Simulation summary

| Crystal | Symmetry | Case | Functional | S Bader charge q (ground state) [e] | Change in S Bader charge relative to the perfect crystal [e] |
|---|---|---|---|---|---|
| zinc blende ZnS | F-43m | vacancy–Al complex (VS–AlZn), charge -1, atom: S with 1 Al at 2.32 Å and 3 Zn at 2.33 to 2.38 Å, 2.3 Å from the defect | r2SCAN | -1.16 | -0.22 |